First-principles data

The initial uptake of GaCl3 with no inhibitor on bare Mo(110) versus amorphous SiO2 with 4.1 OH per nm² (precursor at 10 Pa) was studied in transition-state theory on r2SCAN+rVV10 (no better than guessing on published processes) (remark: this method missed its lab check on sticking probabilities; first steps on ideal surfaces, not a film's selectivity; one patch of a glass that a learned potential made; the slab has a lower form; this approach missed its lab check on selectivity; uptake on Mo(110) may be too high), where its log10[uptake rate on Mo(110) / uptake rate on SiO2] at 150 °C equals 0.0, its log10[uptake rate on Mo(110) / uptake rate on SiO2] at 250 °C equals 0.1 and its log10[uptake rate on Mo(110) / uptake rate on SiO2] at 350 °C equals 0.4.